Simulation summary

Compound & Space group & System & Method & Conduction band minimum below the vacuum level [eV] \\
\hline
(11-20)-oriented rhombohedral Zn2Cd3S2Se3 surface & #160 & 8.2 Å thin film & PBEsol & 4.2 \\